Computed values

- Cu2STe [R3m]: LDA ΔH$_{f}$ -0.12 eV atom⁻¹